Simulation summary

transition-state theory on rev-vdW-DF2//r2SCAN+rVV10 run on otherwise clean GaAs(001) c(4x4)α, reaction PH3(g) + Cl* → PH2* + HCl(g) (exchange with a surface group; the molecule's H atom bonds to the surface group's Cl atom, and the rest of the molecule stays on the surface) at a surface Ga atom, with H on a neighbouring As, dimer in the middle of its block, 1.28 nm² surface cell (remark: not checked against measurements; the barrier may be largely the molecule's release from another site) finished: lg(r/s⁻¹) per free surface site, gas → TS, 1 Torr, 400 °C = -2.7, lg(r/s⁻¹) per free surface site, gas → TS, 1 Torr, 550 °C = -1.5, lg(r/s⁻¹) per free surface site, gas → TS, 1 Torr, 700 °C = -0.7, log₁₀ of the first-order rate constant for reaction from the adsorbed state, in s⁻¹, at 400 °C = 2.6, log₁₀ of the first-order rate constant for reaction from the adsorbed state, in s⁻¹, at 550 °C = 4.6, log₁₀ of the first-order rate constant for reaction from the adsorbed state, in s⁻¹, at 700 °C = 5.9
r2SCAN run on a-In-Zn-O (cation ratio In:Zn = 1:5), In atom (bonded to 6 O; to 5 O without the defect; 3.82 Å from the defect) at an O vacancy holding one H (charge +1; as H on metal; the missing O was bonded to 1 In and 3 Zn; nearest metals In at 2.0 Å, Zn at 2.1 Å, Zn at 2.3 Å, Zn at 3.1 Å and Zn at 3.2 Å) (remark: such values missed their lab check, which had only other elements; a learned potential made the glass) finished: quadrupole coupling constant C_Q of ¹¹⁵In = -141 MHz, asymmetry ηQ of the quadrupole coupling tensor = 0.57